Task: estimate the r²SCAN result for a Ga atom (bonded to 5 O; 3.93 Å from the defect) at an O vacancy (charge +2; the missing O was bonded to 2 Ga and 1 Zn; nearest metals Ga at 1.7 Å, Ga at 2.3 Å, Zn at 2.5 Å, Ga at 3.4 Å and Zn at 3.7 Å) in amorphous In-Ga-Zn-O (In:Ga:Zn = 2:3:1) (remark: such values missed their lab check; a learned potential made the glass; includes a lasting rearrangement of the glass).
Answer: quadrupole coupling C_Q of ⁷¹Ga -7.5 MHz and field-gradient asymmetry η 0.61